Computed values

Rb2SiH5F (space group I4mm), (100) surface, 11.4 Å film
functional: r2SCAN
surface energy γ: 0.22 J/m²

Hf4NiGe4 (space group No. 12), Zr at the Hf position (Zr_Hf) (14-fold site), 1 in 12
functional: r2SCAN+rVV10+SOC
remark: doubtful: it includes the strain energy of another functional's geometry
energy of substitution: -0.30 eV

Cd5ZnSTe5 (space group No. 25), neutral Cd vacancy (V_Cd) (site 2 of 5), 24-atom cell
functional: r2SCAN
mean radial displacement of the defect's first coordination shell (positive outward): -0.243 Å
largest atomic shift in the host crystal: 0.256 Å

K3CrH6 (space group Fm-3m), (110) surface, 8.9 Å film
functional: BLYP
electron affinity χ: 1.43 eV

ScHfN2 (space group No. 194), neutral N vacancy (V_N), 32-atom cell
functional: HISS
DOS within ~0.4 eV of E_F: 0.232 states/eV per atom

Cs2Rh2NiS4 (space group Fmmm), (110) surface, 5.1 Å film
functional: PBEsol
surface energy γ: 0.80 J/m²

D024 ZrPd3 (0001) (space group No. 194), 20.7 Å film
functional: PBEsol
surface energy γ: 1.90 J/m²

Sc3Au2Cu (space group P-3m1), Hf substituting for Sc (next to 4 Au and 4 Cu), 5.56% Hf
functional: HSE06
DOS within ~0.4 eV of E_F: 0.496 states/eV per atom